Calculated properties

crystal	symmetry	theory	elastic constant (C44) [GPa]	elastic constant (C55) [GPa]	elastic constant (C66) [GPa]
orthorhombic HfP2S6	Fdd2	r2SCAN+rVV10	8.0	0.1	10.3